Computed values

| formula | system | theory | remark | result |
|---|---|---|---|---|
| unsupported 6-cation-layer ZrO2 (101) slab cleaved from the tetragonal P42/nmc phase | indexing cell: 3.6 × 3.6 × 5.2 Å, adsorbates: none | r²SCAN+rVV10 | not checked against measurements; the k-mesh can miss a band edge | electron affinity (from the bulk band edge, mean of both faces) 2.98 eV |
| vacuum-separated HfO2 (001) slab containing 3 cation planes and constructed from the non-centrosymmetric orthorhombic structure (space group Pca2_1) | polar c axis, 1 O²⁻ moved from the negative face to the positive face per 1×2 surface supercell of 52 Å² | one-shot HSE06 on r²SCAN+rVV10 orbitals and geometries | not checked against measurements; it may have no barrier to the lower form; only metastable; the k-mesh can miss a band edge | electron affinity (from the bulk band edge, polarization's positive face) 3.13 eV; electron affinity (from the bulk band edge, polarization's negative face) 2.36 eV |
| a free-standing (001) film of 3 cation layers cut from rutile (P42/mnm) TiO2 | bare, held to its symmetry | one-shot HSE06 on r²SCAN+rVV10 orbitals and geometries | not checked against measurements; one-shot gaps come out too wide in this compound; keeps its phase only while its symmetry is held; the k-mesh can miss a band edge | electron affinity (mean of both faces) 2.94 eV; calculated band gap (counting any surface states) 3.44 eV |
| free-standing Hf0.5Zr0.5O2 slab (parent phase: monoclinic P21/c, orientation: (111), cation layers: 5) | Hf and Zr on alternate atomic planes, top and bottom surfaces each with 1 × (2 F in place of one O) per 49 Å² cell | one-shot HSE06 on r²SCAN+rVV10 orbitals and geometries | not checked against measurements; the k-mesh can miss a band edge | electron affinity (from the bulk band edge, face with the higher vacuum level) 3.27 eV; electron affinity (from the bulk band edge, face with the lower vacuum level) 3.24 eV |
| freestanding (100) film of cubic-phase CeO2 (fluorite, space group Fm-3m) with a thickness of 6 cation layers | double-sided NH3 adsorption, 1 per side per 29 Å² cell | one-shot HSE06 on r²SCAN+rVV10 orbitals and geometries | not checked against measurements; sensitive to the arrangement of H; one-shot gaps come out too wide in this compound; the k-mesh can miss a band edge | electron affinity (mean of both faces) 2.44 eV; calculated band gap (counting any surface states) 3.79 eV |
| a free-standing (001) film of 3 cation layers cut from β (C2/m) Ga2O3 | indexed on a 12.2 × 3.0 × 5.8 Å cell, bare | HSE06 on r²SCAN+rVV10 geometries | not checked against measurements; it may have no barrier to the lower form; only metastable; the k-mesh can miss a band edge | electron affinity (from the bulk band edge, face with the higher vacuum level) 4.98 eV; electron affinity (from the bulk band edge, face with the lower vacuum level) 4.86 eV |